Calculations on an O atom (bonded to 1 In and 2 Ga at 1.84 to 2.11 Å) in reduced-density amorphous InGaZnO₄ (ρ = 4.75 g cm⁻³) (defect-free, quenched sample 2) with LAK on r2SCAN geometries (remark: such values missed their lab check; a learned potential made the glass) yield a C_Q (e²qQ/h) of ¹⁷O of 4.43 MHz.
Calculations on a Zn atom (bonded to 4 O at 1.92 to 1.99 Å) in amorphous In-Zn mixed oxide with a molar In-to-Zn ratio of 1:3 (defect-free, quenched sample 3) with HSE06 on r2SCAN geometries (remark: such values missed their lab check; a learned potential made the glass) yield a QCC C_Q for Zn-67 of -15.7 MHz.
Calculations on a shorted capacitor of wurtzite AlN (0001) between RhAl(110) electrodes (8 cation planes thick, CsCl-type RhAl strained to fit the film, abrupt single-domain model, planes counted from the interface that the polarization points away from) with r2SCAN+rVV10 (remark: not checked against measurements; the electrode is strained by up to 6.4%) yield a mean net Bader charge on the cations of cation layer 7 of 2.40 e and a mean net Bader charge on the cations of cation layer 8 of 2.23 e.
With r2SCAN meta-GGA, we obtain for an As substitutional on Si in 3C-SiC (charge +1) an off-center displacement of As of 0.00 Å.
Calculations on the mean spectrum of 32 random O atoms in In-Ga-Zn oxide (amorphous, 2:1:1 metal atomic ratio) (defect-free, 1 eV broadening, energy scale calibrated to ZnO's measured peak) with LAK with a full core hole on r2SCAN geometries (remark: such values missed their lab check; a learned potential made the glass) yield a photon energy at which the O K-edge absorption cross section first reaches 0.25 Mb of 531.63 eV, an O K-edge absorption centroid position in the 528–548 eV window of 538.40 eV, a 1st peak energy in O K-XANES (of 2 peaks) of 533.6 eV and an O K-edge XAS peak position (peak 2 of 2) of 537.7 eV.
With RPBE//rev-vdW-DF2, we obtain for the reaction Al(C2H5)2Cl* → Al(C2H5)Cl* + C2H5* on Al/Rh-terminated RhAl(110) an activation energy from the adsorbed reactant of 0.38 eV and a TS energy vs. gas-phase reactant of -0.07 eV.
Calculations on SiGe:Bi (F-43m, [Bi] = 1.5×10²¹ cm⁻³, 6.25% of the Ge sublattice) (ordered alloy, periodic array of neutral dopants, at the undoped r2SCAN lattice, no spin-orbit coupling) with HSE06 on r2SCAN geometries (remark: this method missed its lab check) yield a theoretical E_g(charged) − E_g(neutral) for the undoped host with as many extra electrons in jellium of -0.057 eV.
With optB88-vdW//r2SCAN+rVV10, we obtain for H2 adsorbed on surface product of WCl₅ + N-H* → N-WCl₄* + HCl on a-Si₃N₄ with 4.3 NH₂ and 4.3 NH sites per square nanometer (1.16 nm² cell) (remark: not checked against measurements; one patch of a glass that a learned potential made; the slab has a lower form) an energy of molecular adsorption, with negative values meaning bound of -0.05 eV.
With RPBE, we obtain for the Σ3 (111)[1-10] symmetric tilt grain boundary in bcc Ta (remark: the same calculation in r2SCAN missed its lab check; a lower structure may exist; may depend on the cell's size) a specific grain boundary energy of 1.240 J/m^2.
With HSE06 hybrid DFT, we obtain for C on Si's site next to a vacancy of Si in zinc-blende SiGe (F-43m) (an ordered alloy, charge +1, spin 1/2, about Cs symmetry, nucleus: Ge with 1 C at 2.07 Å and 2 Si at 2.47 Å, with the most spin) (remark: sensitive to the k-mesh; the isotropic part lacks core polarization) a ⁷³Ge Fermi contact hyperfine interaction of -146 MHz and a ⁷³Ge dipolar hyperfine constant T (A∥ = a_iso + 2T) of -18.9 MHz.
With r2SCAN+rVV10//rev-vdW-DF2, we obtain for the reaction Ru(EtCp)(dmpd)* → Ru(dmpd)* + (EtCp)* on Ru(0001) precovered with 3.8 NH per nm² (1.59 nm² cell, dmpd: 2,4-dimethylpentadienyl) (remark: the same calculation in rev-vdW-DF2 missed its lab check on clean surfaces' barriers; any barrier to entering the layer is left out; the saddle is mainly another motion than the bond's breaking) a TS energy vs. gas-phase reactant of -0.03 eV.
Calculations on a Pbcn ZrO₂ (100) slab in vacuum (6 cation layers) (indexed on a 5.0 × 5.6 × 5.2 Å cell, at +1.5% biaxial strain, bare) with r2SCAN+rVV10 (remark: not checked against measurements) yield an energy of the corresponding bulk at the same strain with respect to unstrained monoclinic (P21/c) bulk of 145.5 meV per cation.
With DD-RSH-CAM, we obtain for a Cd substitutional on Ge in ordered Ge₀.₂₅Si₀.₇₅ (P-4m2) (an ordered alloy) (remark: a further charge may be stable; this method missed its lab check) a q_max (stable charge states) of 0.00 e.
With r2SCAN+rVV10, we obtain for antipolar orthorhombic Pbca HfO₂ with 3.12% uncompensated O vacancies on the O sites (clamped to the polar phase's (111) plane at -2% biaxial strain, in its own lowest orientation, Hf32O62 cell) (remark: not checked against measurements) a ΔE vs. polar Pca21 film of -26.6 meV per formula unit.
Calculations on interstitial Zn in tetragonal BaTiO3 (P4mm) (with the pure elements as reservoirs) with r2SCAN with HSE06 band edges (remark: the perfect host is probably unstable at 0 K; a lower state may be missing; not checked against measurements) yield a defect formation energy at mid-gap of 1.44 eV and a thermodynamically stable charge state at E_F = E_VBM + E_g/2 of 2 e.
With rev-vdW-DF2, we obtain for the dissociation of adsorbed Ti(NH)Cl₂ into adsorbed Ti(NH)Cl and Cl on the N/Ti-terminated TiN(100) surface a r(Ti···Cl) of the scissile bond in the transition structure of 3.51 Å, a magnitude of the imaginary vibrational wavenumber at the saddle point, slab kept rigid of 64 cm-1, a net adsorbate charge at the transition state from Bader analysis of -0.85 e and a zero-point vibrational energy correction to the forward reaction barrier of -0.01 eV.
With r2SCAN meta-GGA, we obtain for a B substitutional on Al in corundum (Al₂O₃) a number of unpaired electrons in the +1 charge state of 1, a number of unpaired electrons in the 0 charge state of 0.0, a number of unpaired electrons in the -1 charge state of 1, a number of unpaired electrons in the -2 charge state of 0.0 and a local magnetic moment on the B atom in charge state -1, within its PAW sphere of 0.39 Bohr magnetons.
Calculations on the band of the C-C stretch of CH bonded to two C and Hf (mixed with the skeletal bend at HfH bonded to five C, N and O; the lower in wavenumber of 2 such; one mode per cell) at the reacting site after the step O-Hf(C5H5)(NMe2)2* → O-HfH(C5H5)(NMe2)* + MeN=CH2 (earlier: HfCp(NMe2)3 binds at O-H and loses NMe2 as HNMe2) on alpha-cristobalite SiO₂ (101) surface carrying 4.9 × 10¹⁴ single silanols/cm² (1.6 nm² cell) with r2SCAN+rVV10 (remark: the product may have lower forms) yield an average interatomic distance in the bonds that stretch of 1.416 Å, a Cartesian harmonic force constant k coupling the two atoms along their bond of 29.0 eV/Å² and a fraction of the band's vibrational character from the assigned motion of 60 %.
With PBEsol on r2SCAN+rVV10 geometries, we obtain for boron- and tantalum-doped TiO₂ anatase (1 B and 1 Ta in place of titanium in 8 formula units) (lowest arrangement found, stress-free, space group P1, the ideal anatase cell's axes a ≤ b) (remark: this method missed its lab check) an optical dielectric constant along the a axis of 5.82, an ion-clamped dielectric constant along b of 6.17 and an ε_∞ along c of 5.61.
With HSE06 on r2SCAN geometries, we obtain for phosphorus-doped Si₃Ge (space group P-4m2) at a dopant concentration of 1.5×10²¹ cm⁻³ (12.5% of the germanium sites) (ordered alloy, periodic array of neutral dopants, at the undoped r2SCAN lattice, no spin-orbit coupling) (remark: not checked against measurements) an energy of the conduction valley at 0.33 of the way from Γ to Z relative to the band edge (undoped host) of 0.180 eV and a change on doping in the energy of the conduction valley at 0.33 of the way from Γ to Z relative to the band edge of 0.060 eV.
Calculations on H randomly substituted for N in W₂N (I4₁/amd) (3.1 per 100 lattice sites, or 9% of the N sites) with GGA-PBEsol yield an RMS atomic displacement from lattice sites of 0.06 Å and a largest principal strain against the perfect crystal at equal volume (in any cell, uncertain by up to 2 points) of 1.3 %.
Calculations on an isolated system of one neutral helium atom and one neutral sulfur atom (lowest electronic state found, relative to the separate atoms) with scalar-relativistic CCSD(T) (remark: not checked against measurements) yield an energy relative to the separated atoms at R = 0.25 Å of 536.5 eV, an energy relative to the separated atoms at R = 0.3 Å of 383.1 eV, an energy relative to the separated atoms at R = 0.35 Å of 281.6 eV, an energy relative to the separated atoms at R = 0.4 Å of 208.5 eV, an energy relative to the separated atoms at R = 0.45 Å of 154.7 eV and an energy relative to the separated atoms at R = 0.5 Å of 114.9 eV.
Calculations on the reaction Rh(CF3C(O)CC(CF3)O)(CO)2* → Rh(CO)2* + CF3C(O)CC(CF3)O* on Rh(111) with harmonic transition-state theory on RPBE//rev-vdW-DF2 (remark: the barrier may be far too high, as the path may not begin at the reactant's lowest pose) yield a decadic logarithm of the forward rate coefficient in s⁻¹ at 200 °C of 9.4, a decadic logarithm of the forward rate coefficient in s⁻¹ at 300 °C of 10.2, a decadic logarithm of the forward rate coefficient in s⁻¹ at 400 °C of 10.7 and a base-10 logarithm of the per-site reverse rate constant in s⁻¹ at 300 °C and unit coverages of 7.5.
Calculations on the reaction H* + H* → H2(g) (recombinative desorption) at two bonded surface atoms (Ga-H and N-H) on otherwise bare GaN(10-10) with its in-plane lattice constants changed by +3.0% (1.40 nm² cell) with transition-state theory on r2SCAN+rVV10 (remark: this method missed its lab check on barriers) yield a log10(k/s⁻¹) at 700 °C of 1.6, a log10(k/s⁻¹) at 900 °C of 3.7 and a log10(k/s⁻¹) at 1100 °C of 5.1.
Calculations on O loss from HCO* to give CH* and O* on the Si-terminated (10-11) facet of hexagonal-phase MoSi₂ with r2SCAN+rVV10//rev-vdW-DF2 (remark: the same calculation in rev-vdW-DF2 missed its lab check) yield an activation energy from the adsorbed reactant of 0.44 eV.
Calculations on the gas-phase insertion MoOF4 + SiH2 → MoO(SiH2F)F3 with CCSD(T)//ωB97X-D3(BJ) (remark: the same calculation in ωB97M-V missed its lab check on transition metals' reaction enthalpies) yield an enthalpy change from reactants to products at 298 K of -262.1 kJ mol⁻¹.
With r2SCAN meta-GGA, we obtain for C on O's site next to N on O's site in beta-Ga2O3 (C2/m) (charge +3, at a 3-fold site of O, C1 symmetry, local vibrational mode: the 2nd highest of 2, mainly a stretch of O-C) (remark: the structure may be metastable in r2SCAN) a KE(defect C)/KE(mode) of 0.65, a fraction of the mode's kinetic energy on one O atom 1.37 Å from the defect C atom of 0.28 and a KE(defect N)/KE(mode) of 0.03.
Calculations on the dissociation of an isolated InFCl molecule into InCl and F⁻ upon capture of a free electron with B2GP-PLYP-D3(BJ)//ωB97X-D3(BJ) (remark: not checked against measurements) yield a thermodynamic energy threshold E_thr at 0 K of -0.76 eV.
Calculations on interstitial Se inside the layer in free-standing monolayer InSe with rev-vdW-DF2 (remark: its spin or shape changed in this method; not checked against measurements) yield a neutral defect formation energy relative to bulk Se of 0.19 eV, a neutral defect formation energy (In-rich) of 1.08 eV and a neutral defect formation energy (Se-rich) of 0.19 eV.
Calculations on an O atom (bonded to 2 In and 1 Ga; 2.86 Å from the defect) at an O vacancy holding two H (charge +2; as one H on metal and a hydroxyl; the missing O was bonded to 2 In, 1 Ga and 1 Zn; nearest metals Zn at 2.0 Å, Ga at 2.1 Å, In at 2.5 Å, In at 2.9 Å and Ga at 3.2 Å) in In-Ga-Zn oxide (amorphous, 1:2:1 metal atomic ratio) with LAK on r2SCAN geometries (remark: such values missed their lab check; a learned potential made the glass) yield a C_Q (e²qQ/h) of ¹⁷O of 4.42 MHz.
Calculations on the gas-phase reaction Co(triaz)3 → Co(triaz)2 + triaz (triaz: 1,3-diisopropyltriazenido) with a collision-limit estimate on ωB97M-V//PBE0-D3(BJ) (remark: not checked against measurements; the functionals disagree widely; a ground state's spin is unsure) yield a log10(k∞,max/s⁻¹) at 200 °C of 4.2, a log10(k∞,max/s⁻¹) at 300 °C of 7.9 and a log10(k∞,max/s⁻¹) at 400 °C of 10.5.
With GGA-PBEsol, we obtain for layered hexagonal GaN co-doped with 25 cat% Ca and 25 cat% Zr, held flat (stress-free, one quasi-random Ga24Ca12Zr12N48 cell) (remark: not checked against measurements) a relative energy with respect to the wurtzite phase of 108.9 meV per formula unit.